First-principles data

1. RuAl(100) (Pm-3m) grown on Sc2Se3(111) (Fddd): r2SCAN+rVV10 (remark: this method failed a lab check: work of separation) ideal work of separation (W_sep) 2.52 J/m2